DFT results

Compound, Symmetry, Case, Functional, Remark, Isotropic hyperfine coupling constant of ⁶⁷Zn [MHz], Axial hyperfine parameter b(⁶⁷Zn) (where A∥ = a + 2b) [MHz]
monoclinic InGaZnO4, P2/m, "Si-Li pair (Si(Ga)–Li(Zn)), Ga and Zn ordered in rows, charge +1, spin 1/2, about C1 symmetry, nucleus: Zn with 4 O at 1.97 to 2.03 Å, 2.03 Å from the atom with the most spin", r2SCAN on HSE06 geometries, the isotropic part lacks core polarization, -14.5, -1.21
ZnO, -, "Zn vacancy defect, charge +1, spin 3/2, about C3v symmetry, nucleus: Zn with 4 O at 1.91 to 2.00 Å, 3.29 Å from the atom with the most spin, mean of 3 alike", HSE06, the isotropic part lacks core polarization, -1.74, -0.15
Si, -, "Zn-Ge pair (Zn(Si)–Ge(Si)), charge -1, spin 1/2, about Cs symmetry, nucleus: Zn with 3 Si at 2.35 Å and 1 Ge at 2.55 Å, part of the defect, 2.55 Å from the atom with the most spin", r2SCAN on HSE06 geometries, sensitive to the k-mesh; the isotropic part lacks core polarization, -9.29, 9.08
GaN, -, "substitutional Zn on the Ga site, charge 0, spin 1/2, about Cs symmetry, nucleus: Zn with 4 N at 1.98 to 2.15 Å, part of the defect, 2.15 Å from the atom with the most spin", HSE06, the isotropic part lacks core polarization, -52.0, 7.59